Computed values

monoclinic Hf6Co5Rh (C2/m); r²SCAN; computed band gap with spin-orbit coupling: 0.00 eV
trigonal Y3BiS2 (P-3m1); HSE; computed band gap with spin-orbit coupling: 0.00 eV
monoclinic CsTl2U3Se8 (Cm); r²SCAN+rVV10; computed band gap with spin-orbit coupling: 0.08 eV
orthorhombic SrAg2GeTe4 (I222); HSE; computed band gap with spin-orbit coupling: 0.00 eV
orthorhombic Eu3OsO7 (Cmcm); r²SCAN; computed band gap with spin-orbit coupling: 0.00 eV
orthorhombic YScPdAu (Amm2); r²SCAN; computed band gap with spin-orbit coupling: 0.00 eV
tetragonal BaRh2Sb2 (P4/nmm); r²SCAN; computed band gap with spin-orbit coupling: 0.00 eV
tetragonal W2Ru5GaB2 (P4/mbm); r²SCAN; computed band gap with spin-orbit coupling: 0.00 eV
tetragonal Bi3InTe4 (I4/mmm); HSE; computed band gap with spin-orbit coupling: 0.00 eV
monoclinic Pd8Bi2Te (C2/m); r²SCAN; computed band gap with spin-orbit coupling: 0.00 eV
tetragonal YPt3Si (P4mm); r²SCAN; computed band gap with spin-orbit coupling: 0.00 eV
rhombohedral Cs4Rb3NaH8 (R-3m); HSE; computed band gap with spin-orbit coupling: 2.90 eV
Fr2Hg3Po2 (C2/m); r²SCAN+rVV10; computed band gap with spin-orbit coupling: 0.08 eV
tetragonal CaAu2Al2 (I4/mmm); r²SCAN; computed band gap with spin-orbit coupling: 0.00 eV
cubic Ta6PtGa (Pm-3); r²SCAN; computed band gap with spin-orbit coupling: 0.00 eV
tetragonal SrAgTe2 (I4/mmm); r²SCAN+rVV10; computed band gap with spin-orbit coupling: 0.00 eV
monoclinic Mg8Rh2Pt (C2/m); r²SCAN; computed band gap with spin-orbit coupling: 0.00 eV
monoclinic Co2Pt (Cm); r²SCAN; computed band gap with spin-orbit coupling: 0.00 eV
monoclinic AgBiO(AsO4) (C2/c); HSE; computed band gap with spin-orbit coupling: 0.00 eV
orthorhombic La2PtCuZn4 (Amm2); r²SCAN; computed band gap with spin-orbit coupling: 0.00 eV
hexagonal Mg5AgAu3 (P63/mcm); r²SCAN; computed band gap with spin-orbit coupling: 0.00 eV
triclinic Bi25TiO39 (P1); r²SCAN+U; computed band gap with spin-orbit coupling: 0.00 eV
tetragonal ordered Hf0.5Zr1.5Cu (P4/mmm); r²SCAN; computed band gap with spin-orbit coupling: 0.00 eV
Pt4Cu3Al2 (P-3m1); r²SCAN; computed band gap with spin-orbit coupling: 0.00 eV
Sr2Rh2Sn (C2/c); r²SCAN; computed band gap with spin-orbit coupling: 0.00 eV
trigonal Hf4Ga2CN (P-3m1); r²SCAN; computed band gap with spin-orbit coupling: 0.00 eV
hexagonal MgIn2As2 (P63/mmc); HSE; computed band gap with spin-orbit coupling: 0.00 eV
monoclinic Cu5Au2Zn5 (C2/m); r²SCAN; computed band gap with spin-orbit coupling: 0.00 eV
monoclinic Zr2Te (C2/m); r²SCAN; computed band gap with spin-orbit coupling: 0.00 eV
monoclinic AgAuZn4 (C2/m); r²SCAN; computed band gap with spin-orbit coupling: 0.00 eV
trigonal BiTiGeO6 (P-31c); r²SCAN; computed band gap with spin-orbit coupling: 0.00 eV
LaHfCo (P4/nmm); r²SCAN; computed band gap with spin-orbit coupling: 0.00 eV